DFT results

one-shot HSE06 on r²SCAN+rVV10 orbitals and geometries run on Pca2_1 ZrO2 (101) slab in vacuum (8 cation layers), bulk P along [001], H2O surface density of 2 per 37 Å² on each of the two faces (remark: not checked against measurements; it may have no barrier to the lower form; sensitive to the arrangement of H; only metastable) finished: Δ(E_vac − E_VBM) relative to the bare film (bulk VBM, mean of the two faces) = -0.84 eV
one-shot HSE06 on r²SCAN+rVV10 orbitals and geometries run on a free-standing (001) film of 6 cation layers cut from monoclinic (P21/c) HfO2, with 2 HCl taken up on each face per 26 Å² cell (remark: not checked against measurements; sensitive to the arrangement of H) finished: Δ(E_vac − E_VBM) relative to the bare film (bulk VBM, mean of the two faces) = 1.17 eV